DFT results

Crystal & Case & Theory & Remark & Result \\
\hline
dissociation of adsorbed CH2CHC into adsorbed CHCHC and H on Ir(111) & - & rev-vdW-DF2 & this method missed its lab check & E_a from the adsorbed reactant 0.71 eV \\
reaction Ru(CH3C(O)CC(CH3)O)* → Ru* + CH3C(O)CC(CH3)O* on Ru/Si-terminated CsCl-type RuSi(110) & - & optB88-vdW//rev-vdW-DF2 & the same calculation in rev-vdW-DF2 missed its lab check; the saddle has no imaginary mode on a rigid slab & E_a from the adsorbed reactant 0.36 eV \\
elementary step CCCHCHCCO* + * → CCHCHCC* + CO* on Mo(111) & - & r²SCAN+rVV10//rev-vdW-DF2 & the same calculation in rev-vdW-DF2 missed its lab check; the saddle has no imaginary mode on a rigid slab & E_a from the adsorbed reactant 0.76 eV \\
Al(N(CH3)2)(CH3O)(ad) dissociation to Al(CH3O)(ad) + N(CH3)2(ad) over Al3Ta(110) (Al termination) & - & optB88-vdW//rev-vdW-DF2 & the same calculation in rev-vdW-DF2 missed its lab check & E_a from the adsorbed reactant 1.02 eV \\
Ti(CH3)Cl3* → Ti(CH2)Cl3* + H* on the Si-terminated C54-TiSi2(111) surface & - & RPBE//rev-vdW-DF2 & - & E_a from the adsorbed reactant 1.23 eV; E_a,app (from the gas-phase reactant) 1.32 eV \\
the reaction cyclo[CCCCH(O)CH]* → CCHCH(O)CC* on Ru(10-15) & - & r²SCAN+rVV10//rev-vdW-DF2 & the same calculation in rev-vdW-DF2 missed its lab check & E_a from the adsorbed reactant 0.70 eV \\
dissociation of adsorbed CCHCHCHCO into adsorbed CCHCHCHC and O on Ni(111) & - & RPBE//rev-vdW-DF2 & - & E_a from the adsorbed reactant 0.69 eV \\
MoO2I(ads) → MoOI(ads) + O(ads) on Si-terminated tetragonal MoSi2(112) & - & rev-vdW-DF2 & this method missed its lab check; the surface itself rearranges; only an estimate, as no saddle converged & E_a from the adsorbed reactant 0.62 eV \\
*SiH2F → *SiH2 + *F on CoSi2(111) (Si-terminated) & - & RPBE//rev-vdW-DF2 & - & E_a from the adsorbed reactant 0.46 eV \\
the reaction Rh(acac)(cod)* → Rh(cod)* + acac* on Rh(111) precovered with 10.2 H per nm² & 1.57 nm² cell, acac: acetylacetonate, cod: 1,5-cyclooctadiene & RPBE//rev-vdW-DF2 & DFT didn't follow the whole path; the reactant is unbound in this method, so this means little & E_a from the adsorbed reactant 0.38 eV \\
*SiCl2I2 → *SiCl2I + *I on NbSi2(10-12) (Si-terminated) & - & rev-vdW-DF2 & this method missed its lab check; the saddle is mainly another motion than the bond's breaking & E_a from the adsorbed reactant 0.17 eV; E_a,app (from the gas-phase reactant) -0.52 eV \\
the reaction cyclo[CH(SiI3)CHCHCHCH]* → (Cp)* + SiI3* on Ni-terminated δ-Ni2Si(100) (axes b < a < c) & - & RPBE//rev-vdW-DF2 & - & E_a from the adsorbed reactant 0.53 eV; E_a,app (from the gas-phase reactant) -0.10 eV \\
*SiBr2I → *SiBrI + *Br on Mo3Si(110) (Si-terminated) & - & r²SCAN+rVV10//rev-vdW-DF2 & the same calculation in rev-vdW-DF2 missed its lab check & E_a from the adsorbed reactant 0.30 eV \\
splitting of CH3NC(CH3)NC* into CH3CNCH3* + CN* on the mixed aluminum/rhodium-terminated RhAl(110) surface & - & rev-vdW-DF2 & this method missed its lab check & E_a from the adsorbed reactant 0.78 eV \\
bond scission in SiCl3N(C(CH3)(NCH(CH3)2))(CH(CH3)2)* giving iPr-amd* + SiCl3* on CoSi(100) with mixed Co/Si termination & iPr-amd: N,N'-diisopropylacetamidinate & optB88-vdW//rev-vdW-DF2 & the same calculation in rev-vdW-DF2 missed its lab check; a lower, chelated state may have been missed; only an estimate, as no saddle converged; further bonds break past the saddle & E_a from the adsorbed reactant 0.86 eV \\
the reaction NiCl* → Ni* + Cl* on Si-terminated NiSi2(111) & - & rev-vdW-DF2 & this method missed its lab check & E_a from the adsorbed reactant 1.09 eV \\
splitting of Ni(CH2CHCH2)2* into Ni(CH2CHCH2)* + CH2CHCH2* on the mixed nickel/silicon-terminated NiSi(111) surface & - & rev-vdW-DF2 & this method missed its lab check & E_a from the adsorbed reactant 0.60 eV; E_a,app (from the gas-phase reactant) -2.61 eV \\
the reaction Ti(CH3)Br3* → TiBr3* + CH3* on Al-terminated γ-TiAl(110) & - & r²SCAN+rVV10//rev-vdW-DF2 & the same calculation in rev-vdW-DF2 missed its lab check; the slab's lower magnetic state isn't used & E_a from the adsorbed reactant 0.68 eV \\
reaction Al(C2H5)* → Al* + C2H5* on Al-terminated Al3Ti(110) & - & optB88-vdW//rev-vdW-DF2 & the same calculation in rev-vdW-DF2 missed its lab check & E_a from the adsorbed reactant 1.06 eV \\
*Al(CH3)Cl2 → *Al(CH3)Cl + *Cl on the Al/Ir-terminated IrAl(110) facet & - & optB88-vdW//rev-vdW-DF2 & the same calculation in rev-vdW-DF2 missed its lab check & E_a from the adsorbed reactant 0.31 eV; E_a,app (from the gas-phase reactant) -1.63 eV \\
*AlClF → *AlCl + *F on the Al/Ni-terminated NiAl(110) facet & - & RPBE//rev-vdW-DF2 & - & E_a from the adsorbed reactant 0.72 eV \\
reaction Al(Me-amd)* → Al* + Me-amd* on Al-terminated θ-CuAl2(001) & Me-amd: N,N'-dimethylacetamidinate & rev-vdW-DF2 & this method missed its lab check & E_a from the adsorbed reactant 0.37 eV \\
*CH2CHCH → *CHCHCH + *H on the N/Ti-terminated TiN(100) facet & - & RPBE//rev-vdW-DF2 & - & E_a from the adsorbed reactant 1.72 eV \\
the reaction CH2N* → HCN* + H* on Si-terminated TiSi(210) (axes b < c < a) & - & optB88-vdW//rev-vdW-DF2 & the same calculation in rev-vdW-DF2 missed its lab check & E_a from the adsorbed reactant 1.40 eV \\
CHCC* → CH* + C2* step on the Si-terminated IrSi(011) surface, indexed with b < a < c & - & RPBE//rev-vdW-DF2 & - & E_a from the adsorbed reactant 1.51 eV \\
splitting of surface-bound BHOCH(CH2N(CH3)2)(CH3) into surface-bound BOCH(CH2N(CH3)2)(CH3) and one hydrogen adatom on the (111) face of copper & - & rev-vdW-DF2 & this method missed its lab check & E_a from the adsorbed reactant 0.41 eV \\
dissociation of adsorbed AlH2Cl into adsorbed AlH2 and Cl on W(110) & - & rev-vdW-DF2 & this method missed its lab check; the barrier may be far too high, as the path may not begin at the reactant's lowest pose & E_a from the adsorbed reactant 0.65 eV; E_a,app (from the gas-phase reactant) -2.73 eV \\
reaction Mo((CH3)3CN)2(N(CH3)2)2* → Mo((CH3)3CN)2(CH3NCH2)(N(CH3)2)* + H* on Mo/N-terminated β-Mo2N(001) & - & r²SCAN+rVV10//rev-vdW-DF2 & the same calculation in rev-vdW-DF2 missed its lab check; the program warned about an electronic state & E_a from the adsorbed reactant 0.85 eV; E_a,app (from the gas-phase reactant) -5.39 eV \\
splitting of CCCCC* into CCC* + C2* on the mixed aluminum/cobalt-terminated CoAl(110) surface & - & RPBE//rev-vdW-DF2 & - & E_a from the adsorbed reactant 1.30 eV \\